- TiKI3 (space group P1): r2SCAN+U+rVV10 volume 38 Å³ per atom
- IrYPO (space group P4/nmm): DFT (r2SCAN) states at Fermi level with spin-orbit coupling 0.23 per eV per atom, cohesive energy with spin-orbit coupling 6.32 eV/atom
- ScLiK2Br6 (space group Fm-3m): r2SCAN+rVV10 mean Bader charge (K) 0.89 e, mean Bader charge (Li) 0.91 e, mean Bader charge (Sc) 1.92 e, mean Bader charge (Br) -0.77 e
- BiSn2Sc5 (space group I4/mcm): DFT (r2SCAN) resistivity times mean free path along worst axis 35.1 ×10⁻¹⁶ Ω m², spin polarisation of current 20 %
- LaIrGa (space group Pnma): DFT (r2SCAN) quadrupole coupling size (Ga) 15.7 MHz, highest NQR line (Ga) 9.02 MHz
- CaSc2Zn6 (space group P6/mmm): DFT (r2SCAN) absorption of a small sphere in water (400 to 700 nm) 27 μm²/μm³, absorption of a small sphere in water (700 to 1350 nm) 5.4 μm²/μm³
- Ag2BaP2 (space group I4/mmm): DFT (r2SCAN) mean Bader charge (Ba) 1.33 e, mean Bader charge (Ag) 0.06 e, mean Bader charge (P) -0.73 e
- AgCsPSe3 (space group P2_1/c): r2SCAN+rVV10 volume 29 Å³ per atom